First-principles data

Formula; Symmetry; Case; Functional; Remark; Result
GdScO2; R-3m; -; PBEsol; -; largest local magnetic moment (spin contribution) 6.777 Bohr magnetons
La2InCuSi2 (lanthanum indium copper silicide); P-6m2; -; LDA; -; computed VBM–CBM gap 0.00 eV
ordered W0.5Mo0.5Te0.75S0.75Se0.5; Pm; -; r2SCAN+rVV10; -; cell volume per atom 21.7 A^3/atom
CaS2 (calcium disulfide); C2/c; -; PBEsol; -; computed VBM–CBM gap 1.04 eV
intermetallic MgNi2Al; P4/mmm; +2.25% uniaxial strain along [110], other dimensions held; r²SCAN; without LO-TO splitting; highest-frequency Γ mode without LO–TO splitting 324 cm^-1
MgZr3O (magnesium zirconium oxide); Pm-3m; -; HSE12; -; cell volume per atom 18.1 A^3/atom
RbScMgBr6 (rubidium scandium magnesium bromide); P312; -; HSE06; -; computed VBM–CBM gap 4.75 eV
Cu2ZnSiSSe3; Cm; -; PBE0; -; bulk modulus B_0 70 GPa
Mn4SSe3; Cm; -; r²SCAN; not the ground state; ⟨d_NN⟩ (Mn site, 4-fold coordination) 2.535 Å
intermetallic BaAlZn2; Fm-3m; -; HSE12s; -; avg. Fermi velocity v_F 9.680 10⁵ m/s
TiNbSi2 (titanium niobium silicide); Immm; -; PBEsol; -; bulk modulus B_0 159 GPa
InGa2B2As5; R3m; -; HSE06; -; E_f -0.01 eV per atom
LaTiPt2Ga; I-4m2; -; HSE06; -; bulk modulus B_0 130 GPa
Ba2In3Ge (barium indium germanide); R-3m; -; SCAN+rVV10; -; electronic density of states near the Fermi level (within about 0.2 eV) 0.428 states/eV per atom
ordered Mg0.25Hg0.5Zn0.25Te; Pmm2; on the lattice of CdHg2ZnTe4; evGW0@r2SCAN; -; computed VBM–CBM gap 1.15 eV
CsIBr2 (cesium dibromoiodide); P63/mmc; -; rev-vdW-DF2; -; stiffness matrix element C44 -0.98 GPa